DFT results

* RhF6* → RhF5* + F* on Rh(111) precovered with 9.9 Si/nm², surface cell area 1.01 nm²: harmonic transition-state theory on RPBE//rev-vdW-DF2 (remark: an adsorbed state may be short-lived; it may split as it lands; may be too fast, as any rise to the separated fragments isn't counted; further bonds break past the saddle) log10 of the forward rate constant in s⁻¹ (200 °C) 12.9, log10 of the forward rate constant in s⁻¹ (300 °C) 12.9, log10 of the forward rate constant in s⁻¹ (400 °C) 12.9
* reaction Al(CH3)2Cl* → Al(CH3)2* + Cl* on Al-terminated θ-CuAl2(001) precovered with 2.2 Me-amd per nm², 1.83 nm² cell, Me-amd: N,N'-dimethylacetamidinate: harmonic transition-state theory on rev-vdW-DF2 (remark: this method missed its lab check on clean surfaces' barriers; the layer rearranges into a lower form than its reference; the layer has a lower arrangement that the search missed; counts from the reactant's rearranged layer; the top may be too high, as its layer is in a higher form than the reactant's; may be too fast, as any rise to the separated fragments isn't counted) log10 of the forward rate constant in s⁻¹ (200 °C) 8.4, log10 of the forward rate constant in s⁻¹ (300 °C) 9.2, log10 of the forward rate constant in s⁻¹ (400 °C) 9.7
* reaction MoH2Cp2* → MoH2(cyclo[CCHCHCHCH])(Cp)* + H* on Si-terminated tetragonal MoSi2(112) precovered with 4.8 CH3 per nm², surface cell area 1.65 nm²: harmonic transition-state theory on rev-vdW-DF2 (remark: this method missed its lab check on clean surfaces' barriers; may be too fast, as any rise to the separated fragments isn't counted) log10 of the forward rate constant in s⁻¹ (200 °C) -3.8, log10 of the forward rate constant in s⁻¹ (300 °C) -1.1, log10 of the forward rate constant in s⁻¹ (400 °C) 0.8, log10 of the reaction probability per collision from the gas (300 °C, if the layer doesn't block it) -14.9
* reaction Ru(CH3)Cp(CO)2* → RuCp(CO)2* + CH3* on Ru(0001) precovered with 10.1 O per nm², surface cell area 1.59 nm²: harmonic transition-state theory on r2SCAN+rVV10//rev-vdW-DF2 (remark: the same calculation in rev-vdW-DF2 missed its lab check on clean surfaces' barriers; may be too fast, as any rise to the separated fragments isn't counted) log10 of the forward rate constant in s⁻¹ (200 °C) -1.6, log10 of the forward rate constant in s⁻¹ (300 °C) 1.2, log10 of the forward rate constant in s⁻¹ (400 °C) 3.2
* reaction Al(N(CH3)2)2* + ZrCpCl3* → Al(N(CH3)2)2Cl* + ZrCpCl2* on Al-terminated D023-ZrAl3(110): harmonic transition-state theory on optB88-vdW//rev-vdW-DF2 (remark: the same calculation in rev-vdW-DF2 missed its lab check on barriers) log10 of the forward rate constant in s⁻¹ (200 °C, per site at unit coverages) 8.9, log10 of the forward rate constant in s⁻¹ (300 °C, per site at unit coverages) 9.5, log10 of the forward rate constant in s⁻¹ (400 °C, per site at unit coverages) 9.9, log10 of the backward rate constant in s⁻¹ (300 °C, per site at unit coverages) 4.8
* the reaction RuO* → Ru* + O* on Al/Ru-terminated RuAl(110): harmonic transition-state theory on optB88-vdW//rev-vdW-DF2 (remark: the same calculation in rev-vdW-DF2 missed its lab check on barriers) log10 of the forward rate constant in s⁻¹ (200 °C) 10.4, log10 of the forward rate constant in s⁻¹ (300 °C) 10.7, log10 of the forward rate constant in s⁻¹ (400 °C) 10.9, log10 of the backward rate constant in s⁻¹ (300 °C, per site at unit coverages) 6.4
* CCH2CCHCHCC(a) → CCHCHCC(a) + CH2C(a) on the iridium (100) surface: harmonic transition-state theory on rev-vdW-DF2 (remark: this method missed its lab check on barriers; the barrier may be too low, as DFT didn't follow the whole path) log10 of the forward rate constant in s⁻¹ (200 °C) 2.2, log10 of the forward rate constant in s⁻¹ (300 °C) 4.2, log10 of the forward rate constant in s⁻¹ (400 °C) 5.7, log10 of the backward rate constant in s⁻¹ (300 °C, per site at unit coverages) 5.1
* SiH3CH3* → CH3* + SiH3* step on a mixed Ni/Si-terminated NiSi(111) slab carrying 1.7 co-adsorbed CH2CHCH2 per nm², surface cell area 1.16 nm²: harmonic transition-state theory on RPBE//rev-vdW-DF2 (remark: the reactant is unbound in this method, so this means little) log10 of the forward rate constant in s⁻¹ (200 °C) -3.3, log10 of the forward rate constant in s⁻¹ (300 °C) -1.0, log10 of the forward rate constant in s⁻¹ (400 °C) 0.6